DFT results

We ran r²SCAN on Cu4Au3Al2 (P-1) and found that its Cu 3d PDOS at EF (states/eV/Cu atom) is 0.10, its Au 5d PDOS at EF (states/eV/Au atom) is 0.080 and its Al 3p PDOS at EF (states/eV/Al atom) is 0.40. We ran HSE06 on C24H26N4O6S2 (P-1) and found that its calculated minimum direct band gap is 2.68 eV and its calculated band gap with SOC is 2.62 eV. When Li3(NH)(NH2) (Pm) is calculated with r2SCAN shifted to the HSE06 gap, the n(0) is 1.72, the ε_inf is 2.94, the refractive index at 589 nm is 1.76, the Δn(λ → ∞) is 0.060, the birefringence at 589 nm is 0.080 and the Abbe number Vd is 24. When Hf4SiAs (P4/mcc) is calculated with r²SCAN, the electric field gradient Vzz at Hf is 7.27 ×10²¹ V/m², the asymmetry parameter η of the Hf EFG tensor is 0.63, the size of the Hf NMR quadrupolar coupling CQ is 593 MHz, the frequency of the uppermost Hf NQR line is 122 MHz, the electric field gradient Vzz at Si is 4.52 ×10²¹ V/m² and the asymmetry parameter η of the Si EFG tensor is 0.00.